## gas-phase dissociative electron attachment e⁻ + Hhfac → CF3C(OH)CHCO + CF3⁻, parent molecule: hexafluoroacetylacetone (enol)
r2SCAN-D4//ωB97X-D3(BJ) results
remark: not checked against measurements
thermodynamic threshold (T = 0 K): 2.02 eV

## gas-phase dissociative electron attachment e⁻ + GeMe2Cl2 → GeMeCl2 + CH3⁻
ωB97M-V//ωB97X-D3(BJ) results
remark: not checked against measurements
thermodynamic threshold (T = 0 K): 3.32 eV

## Br-atom loss on electron ionization of gaseous TeBr(NH2) (products: Te(NH2)⁺ + Br + 2 e⁻)
CCSD(T)//ωB97X-D3(BJ) results
remark: not checked against measurements; a ground state's spin is unsure
thermodynamic threshold (T = 0 K): 10.39 eV

## gas-phase dissociative electron attachment e⁻ + SiH3(OSiMe3) → SiH3 + OSiMe3⁻
ωB97M-V//ωB97X-D3(BJ) results
remark: not checked against measurements
thermodynamic threshold (T = 0 K): 2.61 eV

## dissociative electron attachment to gas-phase Cr(OH)2 forming OH⁻ and Cr(OH)
CCSD(T)//ωB97X-D3(BJ) results
remark: not checked against measurements
thermodynamic threshold (T = 0 K): 2.53 eV

## the gas-phase dissociative electron attachment e⁻ + CH2ClBr → CH2Br⁻ + Cl
PBE0-D3(BJ)//ωB97X-D3(BJ) results
remark: not checked against measurements
thermodynamic threshold (T = 0 K): 2.61 eV

## gas-phase dissociative ionization e⁻ + AlMe(OEt) → AlMe⁺ + OEt + 2 e⁻
PBE0-D3(BJ)//ωB97X-D3(BJ) results
remark: not checked against measurements; a structure keeps a stray imaginary mode
thermodynamic threshold (T = 0 K): 10.93 eV

## the gas-phase dissociative electron attachment e⁻ + GaCl3(PMe3) → GaCl2(PMe3)⁻ + Cl
PBE0-D3(BJ)//ωB97X-D3(BJ) results
remark: not checked against measurements
thermodynamic threshold (T = 0 K): 2.39 eV

## H-atom loss on electron ionization of gaseous BHCl (products: BCl⁺ + H + 2 e⁻)
ωB97M-V//ωB97X-D3(BJ) results
remark: not checked against measurements
thermodynamic threshold (T = 0 K): 12.53 eV

## electron-attachment-induced cleavage of vapor-phase BBrI2 into neutral BI2 and the atomic bromine anion
PBE0-D3(BJ)//ωB97X-D3(BJ) results
remark: not checked against measurements
thermodynamic threshold (T = 0 K): 0.87 eV

## the gas-phase dissociative ionization e⁻ + Ga(acac) → Ga⁺ + acac + 2 e⁻, acac: acetylacetonato
r2SCAN-D4//ωB97X-D3(BJ) results
remark: not checked against measurements
thermodynamic threshold (T = 0 K): 10.49 eV

## the gas-phase ion-pair formation e⁻ + CCl → C⁺ + Cl⁻ + e⁻
B2GP-PLYP-D3(BJ)//ωB97X-D3(BJ) results
remark: not checked against measurements
thermodynamic threshold (T = 0 K): 11.84 eV

## the gas-phase ion-pair formation e⁻ + IrF(CO)3 → Ir(CO)3⁺ + F⁻ + e⁻
r2SCAN-D4//ωB97X-D3(BJ) results
remark: not checked against measurements
thermodynamic threshold (T = 0 K): 9.33 eV

## the gas-phase dissociative ionization e⁻ + CuCp(SMe2) → Cu(SMe2)⁺ + Cp + 2 e⁻
ωB97M-V//ωB97X-D3(BJ) results
remark: not checked against measurements
thermodynamic threshold (T = 0 K): 8.96 eV

## gas-phase ion-pair formation e⁻ + SeH(SiMe3) → Se(SiMe3)⁺ + H⁻ + e⁻
ωB97M-V//ωB97X-D3(BJ) results
remark: not checked against measurements
thermodynamic threshold (T = 0 K): 10.90 eV

## gas-phase dissociative ionization e⁻ + P(OEt) → P⁺ + OEt + 2 e⁻
CCSD(T)//ωB97X-D3(BJ) results
remark: not checked against measurements; a structure keeps a stray imaginary mode
thermodynamic threshold (T = 0 K): 13.69 eV

## Cl-atom loss on electron ionization of gaseous WCl4 (products: WCl3⁺ + Cl + 2 e⁻)
ωB97M-V//ωB97X-D3(BJ) results
remark: not checked against measurements; a ground state's spin is unsure
thermodynamic threshold (T = 0 K): 12.11 eV

## electron-induced heterolytic cleavage SnCl(OH)3 → Sn(OH)3⁺ + Cl⁻ in the gas phase
CCSD(T)//ωB97X-D3(BJ) results
remark: not checked against measurements
thermodynamic threshold (T = 0 K): 8.29 eV

## gas-phase dissociative electron attachment e⁻ + AcOEt → CH3CH2OCO + CH3⁻, parent molecule: ethyl acetate
CCSD(T)//ωB97X-D3(BJ) results
remark: not checked against measurements
thermodynamic threshold (T = 0 K): 3.93 eV

## dissociative attachment of a free electron to BOI (gas phase, products BO⁻ and I)
ωB97M-V//ωB97X-D3(BJ) results
remark: not checked against measurements
thermodynamic threshold (T = 0 K): 0.97 eV

## gas-phase ion-pair formation e⁻ + TiCp → Ti⁺ + Cp⁻ + e⁻
r2SCAN-D4//ωB97X-D3(BJ) results
remark: not checked against measurements; a ground state's spin is unsure
thermodynamic threshold (T = 0 K): 8.50 eV

## gas-phase reaction e + PO → O⁺ + P + 2e
r2SCAN-D4//ωB97X-D3(BJ) results
remark: not checked against measurements
thermodynamic threshold (T = 0 K): 19.78 eV

## gas-phase dissociative ionization e⁻ + GaMe(OiPr) → GaMe + OiPr⁺ (rearranged) + 2 e⁻
CCSD(T)//ωB97X-D3(BJ) results
remark: not checked against measurements
thermodynamic threshold (T = 0 K): 8.08 eV

## gas-phase dissociative electron attachment e⁻ + InEtCl2 → InEtCl⁻ + Cl
CCSD(T)//ωB97X-D3(BJ) results
remark: not checked against measurements
thermodynamic threshold (T = 0 K): 1.80 eV

## gas-phase dissociative electron attachment e⁻ + GeMe3(OiPr) → GeMe2(OiPr) + CH3⁻
PBE0-D3(BJ)//ωB97X-D3(BJ) results
remark: not checked against measurements
thermodynamic threshold (T = 0 K): 3.38 eV

## gas-phase dissociative ionization e⁻ + Si(CH2tBu)(OMe)3 → Si(CH2tBu)(OMe)2⁺ + OCH3 + 2 e⁻
PBE0-D3(BJ)//ωB97X-D3(BJ) results
remark: not checked against measurements
thermodynamic threshold (T = 0 K): 10.62 eV

## the gas-phase dissociative electron attachment e⁻ + tBu-dad → (CH3)3CNCHCNC(CH3)3⁻ + H, parent molecule: 1,4-di-tert-butyl-1,4-diazabutadiene
ωB97M-V//ωB97X-D3(BJ) results
remark: not checked against measurements
thermodynamic threshold (T = 0 K): 2.88 eV

## gas-phase dissociative ionization e⁻ + InMe2(CH2tBu) → InMe2 + CH2tBu⁺ (rearranged) + 2 e⁻
B2GP-PLYP-D3(BJ)//ωB97X-D3(BJ) results
remark: not checked against measurements
thermodynamic threshold (T = 0 K): 9.04 eV

## electron-induced heterolysis SiCl3(O2CH) → SiCl3⁺ + O2CH⁻ in the gas phase
PBE0-D3(BJ)//ωB97X-D3(BJ) results
remark: not checked against measurements
thermodynamic threshold (T = 0 K): 9.34 eV

## gas-phase reaction e + Ta(NH2)3 → NH2⁺ + Ta(NH2)2 + 2e
ωB97M-V//ωB97X-D3(BJ) results
remark: not checked against measurements
thermodynamic threshold (T = 0 K): 15.37 eV

## gas-phase dissociative ionization e⁻ + InMe3(NCMe) → InMe2(NCMe)⁺ + CH3 + 2 e⁻, NCMe: acetonitrile
PBE0-D3(BJ)//ωB97X-D3(BJ) results
remark: not checked against measurements
thermodynamic threshold (T = 0 K): 7.46 eV

## Cl-atom loss on electron ionization of gaseous CaCl2 (products: CaCl⁺ + Cl + 2 e⁻)
CCSD(T)//ωB97X-D3(BJ) results
remark: not checked against measurements
thermodynamic threshold (T = 0 K): 10.98 eV